monoclinic C$_{14}$H$_{10}$Cl$_{4}$ (P2$_{1}$) / r²SCAN+rVV10 / effective mass of holes at 2° to the a-axis: 2.0 m0 / b-axis hole effective mass: 8.7 m0 / hole effective mass m$_{h}$* at 2° from the (001) normal: 30 m0
monoclinic PdSO$_{3}$ (C2/m) / r²SCAN+rVV10 / a-axis hole mass m$_{h}$,a: 0.84 m0 / b-axis hole effective mass: 5.9 m0
MnGaCl5 (C2/c) / r²SCAN+U+rVV10 / hole effective mass at 5° from the c axis: 1.6 m0 / m* of holes at 5° from the normal to (100): 9.9 m0 / b-axis hole effective mass: 12 m0
C13H11N (Pc) / r²SCAN+rVV10 / m*$_{h}$ (18° off [10$\bar{1}$]): 1.1 m0 / m*$_{h}$ (18° off [101]): 3.0 m0 / b-axis hole effective mass: 3.1 m0
rhombohedral Np$_{3}$Rb$_{2}$CsO$_{12}$ (R$\bar{3}$m) / r2SCAN meta-GGA / in-plane (ab) hole effective mass: 4.1 m0 / hole mass parallel to the c-axis: 10 m0
rhombohedral KFrBr$_{2}$ (R$\bar{3}$m) / r²SCAN+rVV10 / in-plane (ab) hole effective mass: 4.1 m0 / hole mass parallel to the c-axis: 2.8 m0
rhombohedral ThPm$_{3}$K$_{3}$Se$_{8}$ (R$\bar{3}$m) / r²SCAN+rVV10 / in-plane (ab) hole effective mass: 0.71 m0 / hole mass parallel to the c-axis: 6.8 m0
monoclinic dimethylarsinic acid (C$_{2}$H$_{7}$AsO$_{2}$) / r²SCAN+rVV10 / hole effective mass at 11° from the c axis: 2.1 m0 / b-axis hole effective mass: 14 m0 / m* of holes at 11° from the normal to (100): 22 m0
RbTlBe2F6 (Imma) / r2SCAN meta-GGA / a-axis hole mass m$_{h}$,a: 1.0 m0 / b-axis hole effective mass: 1.9 m0 / hole mass parallel to the c-axis: 3.4 m0
rhombohedral Na$_{2}$PbSe$_{2}$O$_{8}$ (R$\bar{3}$m) / r2SCAN meta-GGA / in-plane (ab) hole effective mass: 2.2 m0 / hole mass parallel to the c-axis: 2.4 m0
monoclinic Ge$_{2}$OBr$_{2}$ (C2/m) / r²SCAN+rVV10 / m*$_{h}$ (8° off [10$\bar{1}$]): 0.29 m0 / b-axis hole effective mass: 1.4 m0 / m*$_{h}$ (25° off [101]): 6.8 m0
monoclinic Mn$_{2}$CoLi$_{3}$O$_{6}$ (C2) / r²SCAN+U / [10$\bar{1}$] hole mass: 2.8 m0 / m*$_{h}$ (2° off [101]): 22 m0
LiWMoO3(PO4)2 (Cm) / r²SCAN+U / b-axis hole effective mass: 1.2 m0 / m* of holes at 5° from the normal to (100): 16 m0
trigonal ordered Ga$_{0.5}$Al$_{0.5}$N (P3m1) / r2SCAN meta-GGA / in-plane (ab) hole effective mass: 1.3 m0 / hole mass parallel to the c-axis: 3.5 m0
monoclinic URb$_{3}$I$_{2}$Cl$_{6}$ (C2/m) / r²SCAN+U / b-axis hole effective mass: 2.4 m0 / hole mass parallel to the c-axis: 7.5 m0
monoclinic V$_{4}$Al$_{2}$O$_{9}$ (C2/c) / r²SCAN+U / b-axis hole effective mass: 4.9 m0 / hole mass parallel to the c-axis: 17 m0
rhombohedral PtSi$_{64}$ (R$\bar{3}$m) / r2SCAN meta-GGA / in-plane (ab) hole effective mass: 0.26 m0 / hole mass parallel to the c-axis: 1.1 m0
Tl2OsCl4F2 (C2/m) / r²SCAN+rVV10 / b-axis hole effective mass: 3.6 m0 / effective mass of holes at 15° to the a-axis: 5.0 m0 / hole effective mass m$_{h}$* at 15° from the (001) normal: 26 m0
monoclinic CuHF$_{3}$ (P2$_{1}$/c) / r2SCAN meta-GGA / b-axis hole effective mass: 24 m0 / hole effective mass at 3° from the c axis: 27 m0
Na3Tl(PO4)2 (C2/m) / r2SCAN meta-GGA / b-axis hole effective mass: 1.4 m0 / m*$_{h}$ (10° off [10$\bar{1}$]): 3.3 m0 / m*$_{h}$ (22° off [101]): 3.9 m0
monoclinic C$_{7}$H$_{8}$ClNO (P2$_{1}$/c) / r²SCAN+rVV10 / b-axis hole effective mass: 6.3 m0 / hole effective mass at 5° from the c axis: 8.9 m0 / m* of holes at 5° from the normal to (100): 16 m0
orthorhombic Lu$_{2}$CaO$_{4}$ (Pnma) / r2SCAN meta-GGA / a-axis hole mass m$_{h}$,a: 1.7 m0 / hole mass parallel to the c-axis: 3.5 m0 / b-axis hole effective mass: 4.4 m0
tetragonal Bi$_{2}$Ca$_{4}$S (I4/mmm) / r²SCAN+rVV10 / in-plane (ab) hole effective mass: 0.75 m0 / hole mass parallel to the c-axis: 0.16 m0
triclinic KMnSe$_{2}$O$_{8}$ (P$\bar{1}$) / r2SCAN meta-GGA / m*$_{h}$ (3° off [1$\bar{1}$0]): 1.9 m0 / m*$_{h}$ (7° off [110]): 42 m0
tetragonal V$_{2}$Mg$_{2}$BaO$_{8}$ (I4$_{1}$/acd) / r2SCAN meta-GGA / in-plane (ab) hole effective mass: 12 m0 / hole mass parallel to the c-axis: 6.8 m0
rhombohedral YLiCs$_{2}$Br$_{6}$ (R$\bar{3}$m) / r²SCAN+rVV10 / in-plane (ab) hole effective mass: 2.2 m0 / hole mass parallel to the c-axis: 5.5 m0
rhombohedral CaBiTiP$_{3}$O$_{12}$ (R3c) / r2SCAN meta-GGA / in-plane (ab) hole effective mass: 1.7 m0 / hole mass parallel to the c-axis: 2.6 m0
Rb2HgO (Cm) / r²SCAN+rVV10 / b-axis hole effective mass: 0.96 m0 / hole mass parallel to the c-axis: 2.0 m0 / effective hole mass m$_{h}$ along the reciprocal axis a*: 16 m0
trigonal Pu$_{2}$ScK$_{3}$O$_{9}$ (P$\bar{3}$m1) / r2SCAN meta-GGA / in-plane (ab) hole effective mass: 3.7 m0 / hole mass parallel to the c-axis: 24 m0
monoclinic Sr$_{5}$Ba$_{2}$B$_{4}$S$_{13}$ (C2/c) / r2SCAN meta-GGA / effective mass of holes at 13° to the a-axis: 7.0 m0 / hole effective mass m$_{h}$* at 13° from the (001) normal: 10 m0 / b-axis hole effective mass: 20 m0
orthorhombic Mo$_{2}$O$_{11}$P$_{2}$ (Pnma) / r2SCAN meta-GGA / b-axis hole effective mass: 2.6 m0 / hole mass parallel to the c-axis: 14 m0 / a-axis hole mass m$_{h}$,a: 15 m0
monoclinic SnBiAgS$_{3}$ (P2$_{1}$/m) / r²SCAN+rVV10 / b-axis hole effective mass: 0.30 m0 / m*$_{h}$ (19° off [10$\bar{1}$]): 0.76 m0 / hole effective mass m$_{h}$* at 21° from the (001) normal: 1.6 m0